Computed values

Q: What does RPBE//rev-vdW-DF2 give for the dissociation of WO2* into WO* and O* on the Si-terminated (112) surface of tetragonal WSi2 precovered with 16.9 Si/nm² (1.24 nm² surface supercell) (remark: the surface itself rearranges; the layer rearranges into a lower form than its reference; the layer has a lower arrangement that the search missed; the top lies below the separated reactants or products)?
A: The activation energy of the reverse reaction from the separately adsorbed products is 1.15 eV.

Q: What does RPBE give for substitutional Cu–V_Rh pair diffusion along the Σ3 (112)[1-10] symmetric tilt grain boundary in CsCl-type RhAl (remark: not checked against measurements)?
A: The defect segregation energy with respect to bulk RhAl (negative = bound) is -0.79 eV.